DFT results

- In₄P₂AsSb (space group P4̄2m), Te(Sb), on 1 of 4 sublattice sites: revTPSS (remark: doubtful: it includes the strain energy of another functional's geometry) substitution energy 0.00 eV
- In₃GaSe₄ (space group P3m1), P(Se) (site 2 of 4), on 1 of 16 sublattice sites: PBE+D3(BJ) substitution energy 1.68 eV
- CdZn2Se3 (space group P3m1), Cl substituting for Se (next to 3 Cd and 1 Zn), 1 in 12: LDA substitution energy 0.37 eV
- Ti₃MoSi₄ (space group Pmmm), Nb(Mo), at a (010) biaxial strain of -1.5% (ordered structure's axes), site fraction 1/4: r²SCAN substitution energy -0.40 eV
- Cs₂ClBr (space group P4/mmm), Se(Cl), on 1 of 8 sublattice sites: MACE-MPA-0 (machine-learned potential) substitution energy 2.90 eV
- rutile iridium oxide, In(Ir), on 1 of 8 sublattice sites: vdW-DF-C09 (remark: doubtful: it includes the strain energy of another functional's geometry) substitution energy -0.85 eV
- Mg₂CdZnO₄ (space group P4/mmm), N(O) (next to 2 Cd and 4 Mg), on 1 of 16 sublattice sites: r2SCAN+D3(BJ)-ATM substitution energy 4.77 eV
- ZnSiCS (space group R3m), N(C), on 1 of 7 sublattice sites: PET-OMAD-S (machine-learned potential) substitution energy -2.25 eV
- AlNbO4 (space group Pbcn), Cl substituting for O (next to 1 Al and 2 Nb), 1 in 32: r²SCAN substitution energy 4.50 eV
- niobium gallium carbide MAX phase (space group P6₃/mmc), B(C), on 1 of 8 sublattice sites: PBE substitution energy 0.26 eV
- Sn₂S₂SeTe (space group P3m1), I(Te), at a (0001) biaxial strain of +1% (ordered structure's axes), site fraction 1/4: PBE+D3(BJ) substitution energy -0.88 eV
- TiNiSi₄ (space group R3̄m), Al(Ni), on 1 of 4 sublattice sites: PET-OMat-S (machine-learned potential) substitution energy 2.62 eV
- PdSbSe (space group P213), P substituting for Se, 1 in 8: PW91 (remark: doubtful: it includes the strain energy of another functional's geometry) substitution energy 0.54 eV
- SiGe (space group P-6m2), In substituting for Si, 1 in 18: PET-OMat-S (machine-learned potential) substitution energy 0.90 eV
- indium bismuthide (space group F4̄3m), Pb(In), on 1 of 16 sublattice sites: RPBE (remark: doubtful: it includes the strain energy of another functional's geometry) substitution energy 0.35 eV
- ScAl₃N₄ (space group Pmm2), Sn(Al) (site 2 of 2), on 1 of 12 sublattice sites: PBE substitution energy 4.51 eV
- GaAlP₂ (space group P4̄m2), Ge(Al), on 1 of 8 sublattice sites: PBE substitution energy 2.12 eV
- Ga₃AlP₄ (space group Amm2), S(P) (next to 4 Ga), on 1 of 16 sublattice sites: vdW-DF-C09 (remark: doubtful: it includes the strain energy of another functional's geometry) substitution energy 0.24 eV
- CdZnSeS (space group Pmm2), As(S), on 1 of 8 sublattice sites: LDA (remark: doubtful: it includes the strain energy of another functional's geometry) substitution energy 2.36 eV
- Hf3Ge2 (space group P4/mbm), Al substituting for Ge, 1 in 12: PBE (remark: doubtful: it includes the strain energy of another functional's geometry) substitution energy 0.84 eV
- PtNiSi₂ (space group Pmn2₁), Zn(Ni), on 1 of 8 sublattice sites: PET-OMat-S (machine-learned potential) substitution energy 1.71 eV
- Hf₂CN (space group P1̄), Ta(Hf) (next to 2 C and 4 N), on 1 of 16 sublattice sites: r²SCAN substitution energy 1.59 eV
- zinc-blende GeC (space group F-43m), B substituting for C, 1 in 16: PBE+D3 (remark: doubtful: it includes the strain energy of another functional's geometry) substitution energy 0.70 eV
- Cs2SeBr6 (space group Fm-3m), Ba substituting for Cs, 1 in 8: PBE (remark: doubtful: it includes the strain energy of another functional's geometry) substitution energy -1.43 eV
- Ga2Al3P4As (space group Cm), Pb substituting for Al (site 2 of 3), 1 in 9: PBEsol substitution energy 2.42 eV
- wurtzite AlN (space group P63mc), Sn substituting for Al, 1 in 24: TPSS (remark: doubtful: it includes the strain energy of another functional's geometry) substitution energy 5.65 eV
- ruthenium(III) bromide (space group P6₃/mcm), Cl(Br), on 1 of 18 sublattice sites: PET-MAD-S 1.6 (machine-learned potential) (remark: doubtful: it includes the strain energy of another functional's geometry) substitution energy -0.28 eV
- aphthitalite (NaK<sub>3</sub>S<sub>2</sub>O<sub>8</sub>), Rb-on-K substitution (20-fold site), 1 out of 9: PET-OMat-S+D3(BJ) (machine-learned potential) substitution energy 0.20 eV
- α-quartz germanium dioxide (space group P3₁21), In(Ge), on 1 of 9 sublattice sites: PET-OMat-S+D3(BJ) (machine-learned potential) substitution energy 2.94 eV
- titanium trialuminide (space group C2/m), Sc(Ti), on 1 of 6 sublattice sites: PW91 (remark: doubtful: it includes the strain energy of another functional's geometry) substitution energy 0.25 eV
- TiNbC2 (space group R-3m), N substituting for C, 1 in 14: PET-OMat-S (machine-learned potential) substitution energy -1.38 eV
- alpha-strontium disilicide, Ge(Si), on 1 of 16 sublattice sites: PBE+D3(BJ) (remark: doubtful: it includes the strain energy of another functional's geometry) substitution energy -0.04 eV